[r2SCAN+rVV10] a-Si–Sb–Te (21 at.% Si, 13 at.% Sb and 66 at.% Te) (remark: a learned potential made the glass): ion-clamped dielectric constant = 12.1, total static dielectric constant = 20.1
[r2SCAN+rVV10] a-Si–S (29 at.% Si and 71 at.% S) (remark: a learned potential made the glass; this method failed its lab check; its conductivities tend to be low): κAF(300 K) = 0.232 W m-1 K-1, Dth at room temperature = 0.198 mm²/s
[r2SCAN with HSE06's shift] a-Ge–Te–S (38 at.% Ge, 15 at.% Te and 47 at.% S) (remark: a learned potential made the glass): real part of the refractive index at 1550 nm = 2.753
[hybrid DFT (HSE06)] a-Si₃N₄, Au at an interstitial site (Auᵢ) (remark: this method failed its lab check in oxides; a learned potential made the glass): standard deviation of the (+2/+1) charge transition level above the VBM across sites = 0.19 eV, standard deviation of the (+1/0) charge transition level above the VBM across sites = 0.37 eV, standard deviation of the (0/-1) charge transition level above the VBM across sites = 0.62 eV, standard deviation of the (+1/-1) charge transition level above the VBM across sites = 0.47 eV
[r2SCAN+rVV10] a-AlHfSiON (24.5 at.% Al, 11.4 at.% Hf, 6.3 at.% Si, 28.9 at.% O and 28.9 at.% N) (remark: a learned potential made the glass): isochoric specific heat capacity from harmonic phonons at 500 K = 0.558 J g⁻¹ K⁻¹, isochoric specific heat capacity from harmonic phonons at 600 K = 0.587 J g⁻¹ K⁻¹
[DFT (r2SCAN)] Ni–Ir–Ta amorphous alloy (52 at.% Ni, 39 at.% Ir and 9 at.% Ta) (remark: a learned potential made the glass; some cells are partly ordered; this method failed its lab check): total thermal conductivity κ_tot at 100 K = 2.85 W m-1 K-1, total thermal conductivity κ_tot at 150 K = 4.12 W m-1 K-1, total thermal conductivity κ_tot at 200 K = 5.37 W m-1 K-1, total thermal conductivity κ_tot at 250 K = 6.61 W m-1 K-1, total thermal conductivity κ_tot at 400 K = 10.4 W m-1 K-1, total thermal conductivity κ_tot at 500 K = 12.9 W m-1 K-1
[r2SCAN+rVV10] amorphous Ti59Ba41 oxide (remark: a learned potential made the glass; this method failed its lab check; its conductivities tend to be low): κAF(300 K) = 0.603 W m-1 K-1, Dth at room temperature = 0.290 mm²/s
[DFT (r2SCAN)] Ti–Mo–Pd amorphous alloy (59 at.% Ti, 27 at.% Mo and 14 at.% Pd) (remark: a learned potential made the glass): isochoric specific heat capacity from harmonic phonons at 100 K = 0.224 J g⁻¹ K⁻¹, isochoric specific heat capacity from harmonic phonons at 150 K = 0.286 J g⁻¹ K⁻¹, isochoric specific heat capacity from harmonic phonons at 200 K = 0.315 J g⁻¹ K⁻¹, isochoric specific heat capacity from harmonic phonons at 250 K = 0.330 J g⁻¹ K⁻¹, isochoric specific heat capacity from harmonic phonons at room temperature = 0.339 J g⁻¹ K⁻¹, isochoric specific heat capacity from harmonic phonons at 400 K = 0.349 J g⁻¹ K⁻¹
[r2SCAN+rVV10] a-Si₀.₇₉₅B₀.₂₀₅:H (22 at.% H, mass density 1.981 g cm⁻³) (remark: a learned potential made the glass; this method failed its lab check; its conductivities tend to be low): vibrational thermal conductivity at 600 K in the Allen–Feldman model = 0.602 W m-1 K-1
[DFT (r2SCAN)] Zr–Co amorphous alloy (66.7 at.% Zr and 33.3 at.% Co) (remark: a learned potential made the glass): isochoric specific heat capacity from harmonic phonons at 500 K = 0.305 J g⁻¹ K⁻¹, isochoric specific heat capacity from harmonic phonons at 600 K = 0.307 J g⁻¹ K⁻¹
[r2SCAN+rVV10] a-Si₀.₁₄₃B₀.₅₀₆N₀.₃₅₁:H (23 at.% H, mass density 2.801 g cm⁻³) (remark: a learned potential made the glass; the glass is under strong stress): ion-clamped dielectric constant = 6.97, total static dielectric constant = 11.8
[r2SCAN+rVV10] a-As–Sb–Te (22 at.% As, 39 at.% Sb and 39 at.% Te) (remark: a learned potential made the glass): mass density (ρ) = 5.79 g/cc
[r2SCAN+rVV10] amorphous Hf57Al26Ti17 oxide (remark: a learned potential made the glass): mass density (ρ) = 7.391 g/cc, elastic modulus = 154.549 GPa, mean coordination of the cations = 5.876, average bond distance = 2.024 angstrom, formation energy per atom = -3.532 eV per atom
[r2SCAN+rVV10] amorphous tantalum lead zirconium oxide (Pb/(Ta+Pb+Zr) = 0.25, Zr/(Ta+Pb+Zr) = 0.21) (remark: a learned potential made the glass; this method failed its lab check; its conductivities tend to be low): vibrational thermal conductivity at 100 K in the Allen–Feldman model = 0.313 W m-1 K-1, vibrational thermal conductivity at 150 K in the Allen–Feldman model = 0.421 W m-1 K-1, vibrational thermal conductivity at 200 K in the Allen–Feldman model = 0.500 W m-1 K-1, vibrational thermal conductivity at 250 K in the Allen–Feldman model = 0.558 W m-1 K-1, vibrational thermal conductivity at 400 K in the Allen–Feldman model = 0.655 W m-1 K-1, vibrational thermal conductivity at 500 K in the Allen–Feldman model = 0.687 W m-1 K-1
[DFT (r2SCAN)] amorphous Cu68N32 (remark: a learned potential made the glass; this method failed its lab check): total thermal conductivity κ_tot at 600 K = 3.98 W m-1 K-1
[r2SCAN+rVV10] a-HfAlSiON (16.6 at.% Hf, 15.8 at.% Al, 8.1 at.% Si, 32.8 at.% O and 26.8 at.% N) (remark: a learned potential made the glass): mass density (ρ) = 6.40 g/cc